DFT results

Within DFT (r2SCAN), Pt4Mg [I4/m] is found to have a ⟨V_Bader⟩(Mg) of 5.0 Å^3 and a ⟨V_Bader⟩(Pt) of 17.9 Å^3. In5AuRh4 [P4/mmm] was studied in DFT (r2SCAN), where its ⟨V_Bader⟩(Rh) equals 18.1 Å^3, its ⟨V_Bader⟩(Au) equals 22.0 Å^3 and its ⟨V_Bader⟩(In) equals 15.3 Å^3.